{"compound": "TlInCuCl2Br2", "space_group": "Cmcm", "method": "PBEsol", "mean distance from In to its 9 nearest neighbours [Å]": 3.271}